DFT results

| Formula | Theory | Occupation n_3d per Zn atom | Centre of gravity of the occupied Zn 3d states with respect to the top of the valence band [eV] | Occupation n_3p per Cl atom | Centre of gravity of the occupied Cl 3p states with respect to the top of the valence band [eV] |
|---|---|---|---|---|---|
| olivine-type Cl4Na2Zn | r2SCAN | 10 | -4.57 | 5.7 | -1.01 |